First-principles data

crystal; symmetry; theory; result
trigonal CsO8V2W; P-3m1, No. 164; r²SCAN+U; energy of formation -2.3 eV/atom
ZrNb3; Immm; DFT (r2SCAN); resistivity times mean free path along worst axis 6.80 ×10⁻¹⁶ Ω m²
rhombohedral LiS2U; R-3m, No. 166; DFT (r2SCAN); volume 21 Å³/atom
triclinic Bi3O10P2; P-1, No. 2; DFT (r2SCAN); "elastic constant (C45) 0.6 GPa; elastic constant (C46) 5.9 GPa; elastic constant (C56) -2.0 GPa"